We ran LAK on r2SCAN geometries on a Zn atom (bonded to 4 O at 1.92 to 2.02 Å) in amorphous Ga-Zn-O with Ga:Zn = 1:5 (quenched sample no. 2, free of defects) (remark: such values missed their lab check; a learned potential made the glass) and found that its QCC C_Q for Zn-67 is 14.9 MHz. When ZrO2:Bi (6.25 cat%) in the monoclinic P21/c phase with compensating V_O on 1.56% of sites (stress-free, Zr30Bi2O63 SQS supercell, one configuration) is calculated with r2SCAN+rVV10, the monoclinic angle β is 98.7 ° and the cell volume divided by the number of cation sites is 35.41 Å3. We ran B2GP-PLYP-D3(BJ)//ωB97X-D3(BJ) on the gas-phase dissociation RhCp(CO)(PH3) → RhCp(CO) + PH3 (remark: not checked against measurements; a ground state's spin is unsure) and found that its 0 K bond dissociation energy is 2.28 eV. When a N interstitial in ZnGaInO4 in P2/m, no. 10 (cation-ordered structure, total magnetic moment 0 μB for q = +5 and 1 μB for q = +4) is calculated with DD-r2SCAN (remark: a lower electronic state was found; one charge is never the lowest (negative U); an unsure charge correction; such values missed their lab check), the energy released on relaxing charge state +5 from the equilibrium geometry of charge state +4 to its own is 1.86 eV, the Huang-Rhys parameter for charge state +5, from the relaxed geometry of charge state +4 is 56, the effective vibrational energy ħΩ of the charge +5 state along the +5/+4 configuration coordinate is 31 meV, the energy released on relaxing charge state +4 from the equilibrium geometry of charge state +5 to its own is 1.66 eV, the Huang-Rhys parameter for charge state +4, from the relaxed geometry of charge state +5 is 47 and the effective vibrational energy ħΩ of the charge +4 state along the +5/+4 configuration coordinate is 32 meV. When the etch step (*Ge)2(*GeH)Si(OH) + HF(g) + H2O(g) → (*Ge)2(*GeH)SiF + H2O(g) + H2O(g) (HF replacing OH, with H2O as the proton's relay) on (OH + H)/Si0.5Ge0.5(100) (one Si–OH and one Ge–H per dimer, alternate sides of the row) (attack on the 1.66 Å bond of the Si with pre-reaction bonds to O (1.66 Å) and Ge (2.39, 2.39, 2.46 Å), in a cell of 1.22 nm²) is calculated with r2SCAN+rVV10 (remark: its k-points omit Γ, so the gap may be too wide; one random arrangement of the alloy), the theoretical thin-slab energy gap before the reaction step, taking surface states into account is 1.49 eV and the theoretical thin-slab band gap including surface states after the reaction step and removal of any gaseous product is 1.50 eV. We ran scalar-relativistic ωB97M-V on the In + I system (two neutral atoms in free space) (pair energy minus the sum of the isolated-atom energies, lowest state found) (remark: not checked against measurements) and found that its interaction energy at a separation of 0.35 Å is 9486.8 eV, its interaction energy at a separation of 0.4 Å is 6626.4 eV, its interaction energy at a separation of 0.45 Å is 4812.2 eV, its interaction energy at a separation of 0.5 Å is 3570.5 eV, its interaction energy at a separation of 0.6 Å is 2023.6 eV and its interaction energy at a separation of 0.7 Å is 1186.5 eV. When Al in place of Hf paired with a vacancy of O at the 180° domain wall on (100) in polar orthorhombic (Pca21) HfO2 (with the tetragonal pattern reversed and the polar layers in register, charge +1, defect at (0, 0, 0) and (0.25, -0.25, 0.25) of the non-polar parent's cell, 3-fold O site, one defect per 51 Å² of wall) is calculated with r2SCAN on r2SCAN+rVV10 geometries (remark: not checked against measurements; the defect changes its form as the wall passes; uncorrected for its images' field, which can attract the wall), the absolute domain-to-domain energy difference of the defect is 0.015 eV. When the complex formed by a H interstitial and a substitutional Al impurity at the In site in c-In2O3 (charge +1, C1 symmetry, local vibrational mode: the 2nd highest of 4, a bend or wag of H across its bond to O) is calculated with r2SCAN, the fractional contribution of the defect's hydrogen atom to the kinetic energy of the mode is 0.96 and the displacement angle θ relative to ⟨100⟩ (defect H) is 26 °. When a Pca2_1 HfO2 (110) slab in vacuum (8 cation layers) (polarization axis c, lattice free to relax in plane, areas based on the as-cleaved geometry, adsorbate-free) is calculated with r2SCAN+rVV10 (remark: not checked against measurements), the surface energy γ (mean of both faces) is 2.06 J/m², the energy with respect to the bulk monoclinic (P21/c) phase is 629.7 meV per cation, the polymorph energy of the bulk from which the slab was cut, measured from the monoclinic (P21/c) bulk is 44.8 meV per cation and the magnitude of the vacuum-level offset between the two faces is 0.00 eV. When Cl adsorbed on clean TiN(100), coverage 11.2 nm⁻² (lateral cell area of 0.71 nm²) is calculated with r2SCAN+rVV10 (remark: a rebuilt layer, which a real surface needn't reach), the ⟨q_Bader⟩ before modification, surface Ti sites taking up 1 added Cl is 1.84 e, the q_Ti from Bader analysis, averaged over surface Ti with 1 bonded added Cl, after modification is 1.99 e, the mean interatomic distance, prior to modification, along the Ti–N back bonds that stay intact, for surface Ti binding 1 added Cl is 2.092 angstrom and the average length of the unbroken Ti–N back bonds after surface modification, for surface Ti atoms with 1 added Cl attached is 2.130 angstrom. We ran r2SCAN+rVV10 on the etch step *WBr3 + *Br → WBr4(g) (the W is an adatom, and takes Br from the terrace) on W(110) with 3.5 Br per nm² on its terrace (1.13 nm² cell) (remark: the saddle covers only part of the step; the saddle may be that of another motion) and found that its Bader atomic charge of the reacting bromine atom in the transition-state structure is -0.52 e. We ran HSE06-D3(BJ)//r2SCAN+rVV10 on the reaction O-H* + MgCp2 → O-Mg(C5H5)* + CpH (first ligand exchange) on OH-terminated α-cristobalite SiO2(101), 4.9 single SiOH/nm² (1.63 nm² slab cell) (remark: r2SCAN+rVV10 missed its lab check on barriers) and found that its activation barrier from the adsorbed state is 0.42 eV, its transition-state energy relative to the separated reactants is -0.50 eV, its activation energy of the reverse reaction starting from the adsorbed products is 0.56 eV and its ΔE‡_overall, largest rise from any state to a subsequent one, desorption step included is 0.64 eV. We ran PBEsol on r2SCAN+rVV10 geometries on rutile-type TiO2 with 1 Sc on the Ti sublattice and 1 F on the O sublattice per 16-formula-unit cell (lowest in energy of the arrangements tried, relaxed to σ_ij = 0, Cm space group, indexed on the ideal rutile cell with a ≤ b) (remark: not checked against measurements) and found that its mean Born dynamical charge of titanium in the a direction is 6.07 e, its mean titanium dynamical effective charge along the b axis is 6.07 e, its mean Z*_cc(Ti) is 7.44 e, its mean Born dynamical charge of scandium in the a direction is 4.52 e, its mean scandium dynamical effective charge along the b axis is 4.52 e and its mean Z*_cc(Sc) is 4.97 e. When Si2Cl6 adsorbed on bare Ta(110) (coverage 0.81 per nm², intact) is calculated with rev-vdW-DF2 (remark: at best metastable, as a reacted form is lower in r2SCAN+rVV10), the shortest adsorbate–surface Cl–Ta distance is 2.93 angstrom. We ran r2SCAN-D4//ωB97X-D3(BJ) on the prereaction complex for gas-phase formation of SiHCl2NHN(CH3)2 and H2 from SiH2Cl2 and (CH3)2NNH2 by protonolysis (singlet spin state) (remark: not checked against measurements) and found that its enthalpy relative to the separated reactants at 298 K is -33.5 kJ mol⁻¹. When the gas-phase ion-pair formation e⁻ + ZnEt(vinyl) → ZnEt⁺ + C2H3⁻ + e⁻ is calculated with r2SCAN-D4//ωB97X-D3(BJ) (remark: not checked against measurements), the thermochemical threshold at 0 K is 9.79 eV. We ran r2SCAN on V_Lu on the Lu/Si-terminated (001) surface of CrB-type LuSi (unreconstructed) (remark: this method missed its lab check on pure metals' adatoms; this ideal face wouldn't be stable in equilibrium) and found that its barrier height for migration along the [100] direction is 1.74 eV and its total activation energy of diffusion (E_form + E_mig) in the [100] direction, stoichiometric crystal at 300 °C is 2.79 eV. We ran PBE0-D3(BJ)/SMD//B3LYP-D4 on the breaking of the Si-N bond by H2F3⁻(aq) in SiN_x modeled as the cluster Si(NH2)2(OH)-NHSiH3 (3 extra explicit H2O, [etchant] = 1 M, associative pathway) (remark: this method missed its lab check) and found that its ΔG(separated reactants → reactant complex) at 25 °C is -7.8 kJ mol⁻¹, its Gibbs free energy of the first transition state (Si-F bond formation) relative to the separated reactants at 25 °C is 15.8 kJ mol⁻¹, its Gibbs energy change from the separated reactants to the first intermediate (adduct) at 25 °C is -41.3 kJ mol⁻¹, its Gibbs free energy of TS2 (2 H transfers) relative to the separated reactants at 25 °C is -25.5 kJ mol⁻¹, its ΔG(separated reactants → adduct Int2) at 25 °C is -46.4 kJ mol⁻¹ and its free-energy change at 25 °C on going from the isolated reactants to the third transition state (formation of the Si-F bond) is -4.6 kJ mol⁻¹. When a Ga atom (neighbours O at 1.83, 1.85, 1.87 and 1.89 Å; nearest metal Ga at 3.07 Å; 4.64 Å from the defect) at an O vacancy (charge +1; the missing O was bonded to 3 Ga; nearest metals Ga at 1.8 Å, Ga at 1.9 Å, Ga at 2.5 Å, Zn at 3.1 Å and Ga at 3.4 Å) in amorphous Ga-Zn oxide (Ga:Zn = 5:1) is calculated with r2SCAN (remark: not checked against measurements; a learned potential made the glass; this method's Ga and In couplings were 30 to 70% too small in two measured radicals; the isotropic part lacks core polarization; this form is never the stable one in HSE06), the A_iso(⁶⁹Ga) is 61.4 MHz, the gallium-69 principal hyperfine value of least magnitude is 58.3 MHz, the intermediate-magnitude ⁶⁹Ga A-tensor principal component is 58.4 MHz and the largest-magnitude principal value of the ⁶⁹Ga hyperfine tensor is 67.5 MHz. When a substitutional Ga impurity at the C site in 4H-SiC (4H, C(h) site, charge state +1, 2 unpaired electrons, free-carrier scattering neglected, defect concentration 1×10²⁰ cm⁻³, directionally averaged) is calculated with PBEsol (partly with r2SCAN force constants) + T-matrix and Boltzmann transport (remark: the same calculation in r2SCAN missed its lab check on dopants that give free carriers; the defect's scattering is probably a little low; leaves out scattering by the defect's spin or reorientation; from a small supercell, whose images affect the defect strongly; sensitive to a small gap between the defect's levels), the κ_L at 200 K is 189 W/(m·K), the κ_L at 400 K is 96.0 W/(m·K) and the κ_L at 600 K is 69.0 W/(m·K). We ran PBE0-D3(BJ)/SMD//B3LYP-D4 on the HCl-induced splitting of the Si–N bond in a water-solvated silicon nitride cluster (Si(NHSiH3)2F-NHSiH3) (explicit solvation by 3 extra waters, 1 molar etchant in preassociated form, associative channel) (remark: this method missed its lab check) and found that its ΔG(separated reactants → reactant complex) at 25 °C is 20.8 kJ mol⁻¹, its Gibbs free energy of the first transition state (Si-Cl bond formation) relative to the separated reactants at 25 °C is 39.7 kJ mol⁻¹, its Gibbs free energy of the intermediate (adduct) relative to the separated reactants at 25 °C is 30.5 kJ mol⁻¹, its G_rel(TS2) at 25 °C (Si–N bond rupture, isolated reactants = 0) is 59.1 kJ mol⁻¹ and its G(product complex) − G(separated reactants) at 25 °C is 11.0 kJ mol⁻¹. We ran transition-state theory on optB88-vdW//r2SCAN+rVV10 on the reaction RuO4 → RuO3* + O* at a full inhibitor layer of aniline (bound by aniline → C6H6N* + ½ H2; 5.4 per nm²), less one molecule per cell, on bare copper(111) (surface cell area 1.48 nm², p = 10 Pa) (remark: not checked against measurements; from a constrained structure, not a true saddle; the adsorbed precursor is ionized, so this holds only at about one per cell; the rate leaves out the wait in a deeper state, so may be far too fast; the top may be a constrained point on the way into the layer; with estimated vibrations) and found that its lg(r_net / s⁻¹) per site, competing pathways excluded, T = 150 °C is -5.5, its lg(r_net / s⁻¹) per site, competing pathways excluded, T = 250 °C is -4.4 and its lg(r_net / s⁻¹) per site, competing pathways excluded, T = 350 °C is -3.5. We ran r2SCAN+rVV10 on Sn(NMe2)4 adsorbed on bare Ge(100), with buckled dimers (p(2×2)) (adsorbed without dissociation, 0.78/nm²) (remark: this method missed its lab check; at best metastable, as a reacted form is lower in r2SCAN+rVV10) and found that its ΔE_ads (negative means binding) is -2.59 eV. We ran ωB97M-V//ωB97X-D3(BJ) on the gas-phase dissociative electron attachment e⁻ + B(vinyl)Cl2 → BCl2 + C2H3⁻ (remark: not checked against measurements) and found that its thermochemical threshold at 0 K is 4.36 eV. When interstitial H in HfZrO4 in Pc (net spin 0 μB at charge +1 and 1 μB at charge 0) is calculated with DD-r2SCAN (remark: one charge is never the lowest (negative U); from an extrapolated curve; such barriers missed their lab check, and real ones can be far lower), the classical electron-capture energy barrier from the crossing of the configuration-coordinate curves, initial charge +1 is 0.03 eV and the Marcus barrier for electron capture in charge state +1 is 0.05 eV. We ran PBEsol + defect scattering theory on off-center substitutional Pt at the Zr site in ZrSi2 in Cmcm, no. 63 (remark: not checked against measurements) and found that its average residual resistivity per at.% over crystal directions, dilute limit is 72.1 μΩ cm per at.%. When W on Ga's site with added H (charge +3; spin moment 1 μB; 2.7 Å into the amorphous InGa3Zn2O8 from the interface; nearest its centre are H at 1.6 Å, W at 1.6 Å and O at 2.0 Å) in a stack of amorphous InGa3Zn2O8 with an amorphous Al2O3 overlayer is calculated with PBEsol on HSE06 geometries (remark: atoms' shifts narrowly missed their lab check; one small model of the interface; includes a wider rearrangement of the stack; a lower structure may be missing), the defect-induced initial-state O 1s core-level shift for one atom 2.0 Å from the defect center is 1.19 eV, the defect-induced initial-state O 1s core-level shift for one atom 2.1 Å from the defect center is 1.10 eV, the initial-state contribution to the defect-induced O 1s binding-energy shift ΔE_B of an individual atom 2.3 Å from the defect center (algebraically 3rd highest of 3 distinct shifts at that distance) is 0.53 eV, the defect-induced O 1s core-level binding energy shift (initial-state approximation, single atom at 2.3 Å from the defect centre, 2nd highest in value of 3 groups there) is 0.77 eV, the defect-induced O 1s XPS binding energy shift in the initial-state approximation for the one atom of the highest-valued of 3 types located 2.3 Å from the center of the defect is 1.44 eV and the defect-induced initial-state O 1s core-level shift for one atom 2.5 Å from the defect center is 0.55 eV. We ran r2SCAN+rVV10//rev-vdW-DF2 on the reaction HfI* + H* → Hf* + HI* on Si-terminated HfSi(210) (axes b < c < a) (remark: the same calculation in rev-vdW-DF2 missed its lab check; only an estimate, as no saddle converged) and found that its reaction barrier referenced to the separately adsorbed reactants is 2.92 eV. When SiClOC(CH3)(CHC(CH3)(O))(a) fragmentation to acac(a) + SiCl(a) on (110)-oriented CsCl-type RuSi with Ru and Si in the terminating layer (acac: acetylacetonate) is calculated with harmonic transition-state theory on rev-vdW-DF2 (remark: this method missed its lab check on barriers; no saddle was found on the path), the 200 °C forward rate constant, log10(k/s⁻¹) is 6.9, the 300 °C forward rate constant, log10(k/s⁻¹) is 8.2, the 400 °C forward rate constant, log10(k/s⁻¹) is 9.1 and the base-10 logarithm of the per-site reverse rate constant in s⁻¹ at 300 °C and unit coverages is 12.0. When a C atom (in C11H13Hf; bonded to 2 C and Hf, and to 2 Mo of the surface) of reacted HfCp2Me2 (split into C11H13Hf (on Mo) and CH3 (on Mo)) on clean (110) surface of molybdenum (areal coverage of 0.89 per square nanometer) is calculated with RPBE ΔSCF on r2SCAN+rVV10 geometries (remark: not checked against measurements; other products may be lower), the core-level C 1s binding-energy shift (relative to C bonded to H, 2 C and Hf in gaseous HfCp2Me2, after adding the adsorbate-free surface's work function) is -1.36 eV. When the product adduct of the vapor-phase abstraction step MoOCl3 + SiH3 → MoOCl2 + SiH3Cl (in the S = 1 spin state) is calculated with ωB97X-D3(BJ), the entropy change from the isolated reactants at 298 K and 1 bar is -146.2 J/(mol K), the Hirshfeld partial charge summed over the first reactant's atoms is -0.20 e and the N_α − N_β on the first reactant fragment is 1.98. We ran LAK on r2SCAN geometries on an O atom (bonded to 3 In and 1 Ga at 1.90 to 2.45 Å) in amorphous In-Ga-O with In:Ga = 2:1 (quenched sample no. 2, free of defects) (remark: such values missed their lab check; a learned potential made the glass) and found that its C_Q (e²qQ/h) of ¹⁷O is 1.59 MHz.